DFT results

Compound  Symmetry  Functional  Lattice parameter a [angstrom]  Unit-cell edge length b [angstrom]  Length of lattice vector c [angstrom]  Crystal density [g/cc]  Mean nearest-neighbour distance [angstrom]  Lattice parameter β (conventional cell) [deg]
ordered GaSe0.25S0.75  Cm, monoclinic  rev-vdW-DF2  15.79  3.660  6.334  4.158  2.371  97.63